At the PBEsol+SOC level, Re4S3Se5 [P3m1, #156] (constrained to the W4S3Se5 lattice) shows a density of states within about 0.4 eV of the Fermi level of 0.846 states/eV per atom and a largest spin moment on one atom of 0.037 μB.
According to r²SCAN, Au3BiSe4 [I-42m, #121] has a density of states within about 0.4 eV of the Fermi level of 0.571 states/eV per atom and a highest zone-centre vibration of the computed cell of 167.7 cm⁻¹.
According to r²SCAN, AlB2-type TiB2 has a density of states within about 0.4 eV of the Fermi level of 0.135 states/eV per atom, a Drude plasma energy (mean over directions) of 3.705 eV, a Drude plasma energy (in the basal plane) of 3.797 eV, a resistivity times mean free path, ρλ (mean over directions) of 22.78 10⁻¹⁶ Ω m², a resistivity times mean free path, ρλ (in the basal plane) of 20.92 10⁻¹⁶ Ω m² and a resistivity times mean free path, ρλ (along c) of 27.70 10⁻¹⁶ Ω m².
According to r²SCAN, Cu4In3AuSn4 [I-42m, #121] (remark: doubtful) has a density of states within about 0.4 eV of the Fermi level of 0.357 states/eV per atom and an energy of mixing from CuInSn and CuAuSn in the P42/mmc structure of 2.070 meV/atom.
At the r²SCAN level, MgHf3ZrZn [I4/mmm, #139] shows a density of states within about 0.4 eV of the Fermi level of 0.706 states/eV per atom, a shear modulus (Hill average) of 43.88 GPa, a Young's modulus (Hill average) of 113.0 GPa, a highest zone-centre vibration of the computed cell of 249.7 cm⁻¹, an energy of mixing from MgZr4Zn and MgHf4Zn in the P4/mmm structure of 10.31 meV/atom and a Poisson's ratio (Hill average) of 0.288.
At the r²SCAN level, Ca3La3AlGa2Si3 [C2] shows a density of states within about 0.4 eV of the Fermi level of 0.476 states/eV per atom, a highest zone-centre vibration of the computed cell of 333.8 cm⁻¹ and an energy of mixing from CaLaGaSi and CaLaAlSi in the Amm2 structure of 1.053 meV/atom.
At the AM05 level, NbGa [P21/m, #11] shows a density of states within about 0.4 eV of the Fermi level of 0.316 states/eV per atom.
According to HSE06, Ta3Pd2 [I4/mmm, #139] has a density of states within about 0.4 eV of the Fermi level of 0.554 states/eV per atom.
At the PBEsol level, AuSn [Fm-3m, #225] (remark: doubtful) shows a density of states within about 0.4 eV of the Fermi level of 0.508 states/eV per atom.
According to r²SCAN, Cu3In2FeS6 [C2] (remark: not the ground state) has a density of states within about 0.4 eV of the Fermi level of 0.232 states/eV per atom, a spin polarisation near the Fermi level of -33.20 % and a largest spin moment on one atom of 3.569 μB.
At the LDA level, TiMoCN [P31m] shows a density of states within about 0.4 eV of the Fermi level of 0.464 states/eV per atom.
According to vdW-DF-cx, SrCaY2Au4Zn4 [C2/m] (remark: doubtful: the average over energy may be far from the value at the Fermi level itself, and can even change the other way) has a density of states within about 0.4 eV of the Fermi level of 0.613 states/eV per atom.
At the MS0 level, Ca3FeNb2O9 [P-3m1, #164] shows a density of states within about 0.4 eV of the Fermi level of 0.306 states/eV per atom, a spin polarisation near the Fermi level of 12.04 % and a largest spin moment on one atom of 2.332 μB.
According to r²SCAN, tau-MnAl [P4/mmm, #123] has a density of states within about 0.4 eV of the Fermi level of 0.520 states/eV per atom, a spin polarisation near the Fermi level of -41.70 % and a largest spin moment on one atom of 2.885 μB. As measured, MnAl (τ, P4/mmm) has an ordered moment of 1.94 μB (for Mn).
At the r2SCAN+D4 level, Ga3AlNSb3 [Pm, #6] shows a density of states within about 0.4 eV of the Fermi level of 0.141 states/eV per atom.
According to PBEsol, Co4Al3GaGe4 [I4mm] has a density of states within about 0.4 eV of the Fermi level of 0.469 states/eV per atom, a spin polarisation near the Fermi level of 11.71 %, a shear modulus (Hill average) of 71.70 GPa, a Young's modulus (Hill average) of 182.8 GPa, an elastic constant C11 of 210.4 GPa and an elastic constant C12 of 78.57 GPa.
According to PBEsol, Sc2NbPt6Ni3 [C2/m, #12] has a density of states within about 0.4 eV of the Fermi level of 0.492 states/eV per atom, a shear modulus (Hill average) of 110.4 GPa, a Young's modulus (Hill average) of 284.8 GPa, a highest zone-centre vibration of the computed cell of 280.0 cm⁻¹, an energy of mixing from ScPt2Ni and NbPt2Ni in the P4/mmm structure of -76.32 meV/atom and a Poisson's ratio (Hill average) of 0.290.
According to BLYP, Rh2PdAuNi4Ge4 [I4mm, #107] has a density of states within about 0.4 eV of the Fermi level of 0.320 states/eV per atom.
At the HSE06 level, Y6Co4NiPd [I4/mmm, #139] (+2.4% strain along [100], no Poisson relaxation) shows a density of states within about 0.4 eV of the Fermi level of 0.475 states/eV per atom, a spin polarisation near the Fermi level of 12.78 %, a largest spin moment on one atom of 1.627 μB, an energy relative to the unstrained cell of 4.880 meV/atom and a uniaxial stress, positive in tension of 2.862 GPa.
At the HSE06 level, HfTiIr2 [Imma, #74] shows a density of states within about 0.4 eV of the Fermi level of 0.330 states/eV per atom, a shear modulus (Hill average) of 80.77 GPa, a Young's modulus (Hill average) of 216.6 GPa, a highest zone-centre vibration of the computed cell of 276.7 cm⁻¹, an energy of mixing from TiIr and HfIr in the Cmmm structure of 21.77 meV/atom and a Poisson's ratio (Hill average) of 0.341.
According to PBEsol, PdCu [R-3m, #166] has a density of states within about 0.4 eV of the Fermi level of 0.575 states/eV per atom, a shear modulus (Hill average) of 70.81 GPa, a Young's modulus (Hill average) of 188.4 GPa, a highest zone-centre vibration of the computed cell of 254.1 cm⁻¹, an energy relative to the CsCl type structure of 25.18 meV/atom and a Poisson's ratio (Hill average) of 0.331.
According to AM05, Pt2SO [Fmmm] has a density of states within about 0.4 eV of the Fermi level of 0.240 states/eV per atom.
According to LDA (VWN), NbPt3 [Pm-3m] has a density of states within about 0.4 eV of the Fermi level of 1.165 states/eV per atom.
At the HISS level, CoSn [Cmcm, #63] shows a density of states within about 0.4 eV of the Fermi level of 0.353 states/eV per atom and a highest zone-centre vibration of the computed cell of 268.9 cm⁻¹.
At the HSEsol level, CrAu5 [Cmmm, #65] ((001) plane strained biaxially by -2.25%, remaining dimensions unchanged) shows a density of states within about 0.4 eV of the Fermi level of 0.204 states/eV per atom, a largest spin moment on one atom of 4.019 μB, an energy relative to the unstrained cell of 18.93 meV/atom and a mean in-plane stress, positive in tension of -8.541 GPa.
At the MS0 level, TaRh [P21/m] shows a density of states within about 0.4 eV of the Fermi level of 0.669 states/eV per atom.
According to r²SCAN, Ti4Bi2Sb5As [Amm2, #38] (-1.2% isotropic strain within the (010) plane) has a density of states within about 0.4 eV of the Fermi level of 0.382 states/eV per atom, an energy relative to the unstrained cell of 3.739 meV/atom and a mean in-plane stress, positive in tension of -2.323 GPa.
At the r²SCAN level, RuCo2NiSi8 [P4/mmm] (remark: doubtful) shows a density of states within about 0.4 eV of the Fermi level of 0.315 states/eV per atom.
At the HISS level, HfZrZnGa [F222, #22] shows a density of states within about 0.4 eV of the Fermi level of 0.502 states/eV per atom.
According to WC, SrLaPd4As4 [Cmmm, #65] has a density of states within about 0.4 eV of the Fermi level of 0.371 states/eV per atom.
According to r²SCAN, CuAl [Pmma, #51] has a density of states within about 0.4 eV of the Fermi level of 0.197 states/eV per atom, a shear modulus (Hill average) of 59.97 GPa, a Young's modulus (Hill average) of 156.1 GPa, a highest zone-centre vibration of the computed cell of 335.1 cm⁻¹, a Poisson's ratio (Hill average) of 0.302 and a longitudinal speed of sound in a polycrystal of 6.040 km/s. Experiment gives CuAl (body-centred orthorhombic) a Young's modulus of 138 GPa.
According to PBEsol, W6AlGa2C3 [Cm, #8] has a density of states within about 0.4 eV of the Fermi level of 0.592 states/eV per atom, a shear modulus (Hill average) of 95.49 GPa, a Young's modulus (Hill average) of 249.1 GPa, a highest zone-centre vibration of the computed cell of 697.6 cm⁻¹, an energy of mixing from W2GaC and W2AlC in the R3m structure of 3.285 meV/atom and a Poisson's ratio (Hill average) of 0.304.